γ′-trinickel aluminide (No. 221) by DFT (r2SCAN) => theoretical bandgap energy 0.00 eV [measured: band gap 0 eV (Cu3Au type, a metal, no gap)]
MgScGaO<sub>4</sub> (No. 160) by hybrid DFT (HSE06) => theoretical bandgap energy 4.97 eV
SnZrO<sub>4</sub>, sheet by optB88-vdW => theoretical bandgap energy 2.28 eV
Hf2ZrTiNb2N6 (C2) by SCAN => theoretical bandgap energy 0.00 eV